a-InGaZnO<sub>4</sub>, O atom (bonded to 1 In, 1 Ga and 1 Zn; 2.67 Å from the defect) at an O vacancy holding two H (charge 0; as two H on metals; the missing O was bonded to 3 In and 1 Ga; nearest metals Ga at 1.7 Å, In at 2.1 Å, In at 2.3 Å, In at 2.6 Å and Zn at 3.4 Å) by r²SCAN (remark: not checked against measurements; a learned potential made the glass; with the core hole its sign may differ) -> O 1s XPS binding energy shift (initial-state approximation) referenced to the mean of all O sites in the defect-free film -0.12 eV, initial-state ΔBE(O 1s) vs. the same atom without the defect -0.16 eV